First-principles data

With DFT (PBEsol), we obtain for a neutral Sb-on-In antisite in InBNSb [R3m] (28-atom cell) an average outward breathing displacement of the defect's nearest neighbours of 0.224 Å and a maximum change in position of a host atom of 0.234 Å.
Calculations on a neutral Ge vacancy (next to 3 Ge and 1 Si) in Ge3Si2C [P3m1] (24-atom cell) with r2SCAN meta-GGA yield an average outward breathing displacement of the defect's nearest neighbours of -0.193 Å and a maximum change in position of a host atom of 0.232 Å.